Simulation summary

Within scalar-relativistic r²SCAN, an isolated V⁰–Pb⁰ atom pair (lowest electronic state found, the interaction energy over the bare nuclei's repulsion) (remark: not checked against measurements) is found to have a screening function at an interatomic distance of 0.3 Å of 0.116, a screening function at an interatomic distance of 0.35 Å of 0.0901, a screening function at an interatomic distance of 0.4 Å of 0.0704, a screening function at an interatomic distance of 0.45 Å of 0.0560, a screening function at an interatomic distance of 0.5 Å of 0.0453 and a screening function at an interatomic distance of 0.6 Å of 0.0301.
Within harmonic transition-state theory on optB88-vdW//rev-vdW-DF2, dissociation of adsorbed CH₂CH into C₂H₂* and H* on Al-terminated θ-CuAl₂(001) (remark: the same calculation in rev-vdW-DF2 missed its lab check on barriers) is found to have a log10(k1/s⁻¹), forward step, T = 200 °C of 2.2, a log10(k1/s⁻¹), forward step, T = 300 °C of 4.2, a log10(k1/s⁻¹), forward step, T = 400 °C of 5.6 and a log10 of the reverse rate constant in s⁻¹ at 300 °C, per site at unit coverages of 9.6.